At the PET-OMat-S (machine-learned potential) level, HfNbV4 in F-43m shows a V/N of 16 Å³/atom. According to HSE06 hybrid DFT, Ta3Nb5Au2 in Amm2 (at 4 GPa) has a V/N of 17 Å³/atom.